We ran DFT (r2SCAN) on CaIn2O4 in Pnma and found that its electron occupation of the 5s subshell per indium atom is 0.6, its DOS-weighted average of E − E_VBM over occupied In 5s states is -4.47 eV, its electron occupation of the 5p subshell per indium atom is 0.7, its DOS-weighted average of E − E_VBM over occupied In 5p states is -2.71 eV, its electron occupation of the 2p subshell per oxygen atom is 5.1 and its DOS-weighted average of E − E_VBM over occupied O 2p states is -1.72 eV.